PBEsol predicts that Se2 Tb1 Th1 [R-3m] has a mass density of 9.42 g cm⁻³ and a density of states at the Fermi level of 0.62 per eV per atom.

r²SCAN+U gives GaVO4 [P-1] a mass density of 5.25 g cm⁻³.

r²SCAN+rVV10 gives As1 In1 S4 [I-4] a mass density of 3.48 g cm⁻³, a formation energy ΔE<sub>cp</sub> relative to the most competing phases of 84 meV per atom and an E<sub>coh</sub> of 3.31 eV atom⁻¹.

r2SCAN predicts that Mo1 O6 Pb1 Zr1 [R3m] has a mass density of 6.23 g cm⁻³, a formation energy ΔE<sub>cp</sub> relative to the most competing phases of 164 meV per atom and an E<sub>coh</sub> of 5.86 eV atom⁻¹.